{"compound": "SrCa3ZnSi7", "space_group": "P-6m2", "method": "r²SCAN", "V/N [Å³/atom]": 21}